Computed values

body-centered cubic niobium metal
functional: DFT (r2SCAN)
EPC constant λ: 1.60
Tc: 17 K
superconducting critical temperature Tc (anisotropic calculation): 17 K
Tc^McMillan: 14 K
superconducting transition temperature from the Allen–Dynes formula: 16 K
SC gap: 3.2 meV
experimental value: electron–phonon coupling constant = 1.16 (femtosecond pump-probe reflectivity), superconducting temperature = 9.5 K